Computed values

Within EAM (force field), MoPb2 intermetallic in P6_422, hexagonal (-0.75% uniaxial deformation along [1-100]) is found to have a volume of 25.4 Å³/atom.
BaNi2GePb in I4mm, tetragonal was studied in PET-OMat-S (machine-learned potential), where its lowest optical phonon at the zone centre (negative if imaginary) equals -54.84 cm⁻¹.
Within PBEsol, Ta3V intermetallic in P2/m, monoclinic is found to have a volume of 16.6 Å³/atom.
AgCu2AuSn2 in I4mm was studied in PBE, where its formation energy equals -0.03 eV/atom.
HgZnSeTe in R3m, rhombohedral (+2.4% (0001) biaxial strain) was studied in PET-OMAD-S+D3(BJ) (machine-learned potential) (remark: without LO-TO splitting), where its highest zone-center phonon frequency equals 214 cm-1.
Within PBEsol, half-Heusler NbFeSb (shear strain of +6.75% between the [001] and [110] directions) is found to have an energy relative to the unstrained cell of 17.75 meV/atom and a shear stress of 4.944 GPa.
Within PBE+D3(BJ), ZnAl2SnO6 in P-3m1 (+2% biaxial strain in the (0001) plane) is found to have an energy relative to the unstrained cell of 7.591 meV/atom and a mean in-plane stress, positive in tension of 5.048 GPa.
PdNi6In5 intermetallic in Imm2, orthorhombic was studied in SevenNet-l3i5 (machine-learned potential), where its lowest optical phonon at the zone centre (negative if imaginary) equals 41.45 cm⁻¹.